Calculated properties

Calculations on the (11-20) surface of TaNiSi (space group R-3m) (5.8 Å film) with MS-B86bl yield a DOS within ~0.2 eV of E$_F$ of 0.753 states/eV per atom.